rhombohedral InAlN2 in R3m, in the unit cell of InGaN2 by rev-vdW-DF2 -> me* 0.08 m₀
orthorhombic HfGeTi2O8 in Pmm2, (001) in-plane biaxial strain of -3%, no out-of-plane cell relaxation by rVV10 -> me* 0.56 m₀
cubic Al4SbAs3 in P-43m by PBEsol+D3(BJ)+SOC -> me* 0.14 m₀
rhombohedral YSc2Ga2N5 in R-3m by PBEsol -> me* 0.39 m₀
monoclinic Zn3As2S2Cl8 in C2/m by PBE+D3(BJ) -> me* 1.50 m₀
Al2PAs in R3m, at 4 GPa by LDA -> me* 0.30 m₀
rhombohedral Y5Al2N7 in R-3m by RPBE (remark: doubtful: the gap is so narrow that the bands may be inverted) -> me* 0.24 m₀
cubic CdZnGa4O8 in F-43m by PBEsol -> me* 0.21 m₀
tetragonal MgPbSn2O6 in P4/mmm by PBEsol -> me* 0.26 m₀
monoclinic Ga2AlBSb4 in Cm by LAK -> me* 0.22 m₀
monoclinic Cd5S4Se in Cm by WC -> me* 0.10 m₀
monoclinic SnSi5C6 in Cm by PBEsol -> me* 0.30 m₀
Sn2NBr, 2D slab, +1.6% in-plane uniaxial strain perpendicular to the shortest lattice vector by r2SCAN (remark: doubtful) -> me* 0.33 m₀
tetragonal Na2Pb2Cl3I3 in P-4m2, external pressure of 2 GPa by PBEsol+D3(BJ) -> me* 0.37 m₀
orthorhombic VOF3 (vanadyl trifluoride) in Pnc2, -1.5% equibiaxial strain in (100) by PBE (remark: doubtful) -> me* 5.19 m₀
tetragonal Ba2ZrSnO6 in P4/mmm by PBE -> me* 0.39 m₀